Q: What does r2SCAN ΔSCF give for a-InGaO (In:Ga = 1:5) (defect-free) (remark: such values missed their lab check; a learned potential made the glass)?
A: The mean over 8 quenched samples of the change in the mean EB(O 1s) − EB(Ga 2p) relative to crystalline β-Ga2O3 is -0.15 eV, the change in the mean binding-energy difference O 1s minus Ga 2p relative to crystalline β-Ga2O3, lowest of 8 quenched samples is -0.18 eV, the ΔΔE_B(O 1s − Ga 2p), atom-averaged, relative to crystalline β-Ga2O3, highest of 8 quenched samples is -0.10 eV, the 1σ spread of the change in the mean binding energy difference (O 1s − Ga 2p) across 8 quenched samples is 0.03 eV, the ΔΔE_B(O 1s − In 3d), atom-averaged, relative to crystalline In2O3, mean over 8 quenched samples is 0.28 eV and the sample-minus-crystalline In2O3 shift in the mean O 1s − In 3d binding-energy difference, min over 8 quenched samples is 0.11 eV.